{"formula": "HfSi5C5Sn", "sg": "P3m1", "xc": "PET-OMat-S (machine-learned potential)", "modulus of rigidity (Hill average) [GPa]": 121.8, "E_VRH [GPa]": 288.9, "single-crystal elastic constant C11 [GPa]": 318.6, "single-crystal elastic constant C12 [GPa]": 87.84, "single-crystal elastic constant C13 [GPa]": 28.17, "single-crystal elastic constant C33 [GPa]": 458.6}
{"formula": "CdZnO2", "sg": "P3m1", "xc": "MACE-MPA-0 (machine-learned potential)", "modulus of rigidity (Hill average) [GPa]": 25.48, "E_VRH [GPa]": 70.78, "single-crystal elastic constant C11 [GPa]": 139.3, "single-crystal elastic constant C12 [GPa]": 83.25, "single-crystal elastic constant C13 [GPa]": 85.24, "single-crystal elastic constant C33 [GPa]": 178.7}